Computed values

HfWN2 (space group P-6m2), (11-20) surface, 8.8 Å film by DFT (LDA) (remark: doubtful: it includes the strain energy of another functional's geometry) => surface formation energy 2.8 J m⁻²
(110)-oriented rock-salt InN surface, 11.5 Å film by DFT (LDA) (remark: doubtful: it includes the strain energy of another functional's geometry) => surface formation energy 1.8 J m⁻²
(110)-oriented NiRu surface (space group #123), 10.9 Å film by AM05 => surface formation energy 3.1 J m⁻²
(11-20)-oriented CdZnSSe surface (space group #156), 4.0 Å film by PET-OMat-S (machine-learned potential) => surface formation energy 0.2 J m⁻²